Compound	System	Theory	Remark	ΔE_form (ref. CH4(g) and H2(g)) [eV]	Coverage-induced change in adsorption energy from the clean surface (positive if weaker) [eV]
CHC on Ru(0001) with 3.9 preadsorbed CO per nm²	1.02 nm² cell	rev-vdW-DF2	this method missed its lab check on clean surfaces	1.90	0.06